| compound | space group | theory | enthalpy of mixing ΔH_mix from the Imma end members LaAlO₃ and YAlO₃ [meV per atom] |
|---|---|---|---|
| Al₂LaO₆Y | Imm2, orthorhombic | r2SCAN | 16.46 |